Calculated properties

Within LAK on r2SCAN geometries, a Ga atom (bonded to 5 O; 3.51 Å from the defect) at an O vacancy holding two H (charge +2; as one H on metal and a hydroxyl; the missing O was bonded to 2 Ga and 2 Zn; nearest metals Ga at 1.9 Å, Zn at 1.9 Å, Ga at 2.4 Å, Zn at 2.5 Å and Zn at 3.3 Å) in amorphous Ga-Zn-O with Ga:Zn = 2:1 (remark: such values missed their lab check; a learned potential made the glass) is found to have a ⁷¹Ga quadrupole coupling C_Q (eQV_zz/h) of -10.1 MHz.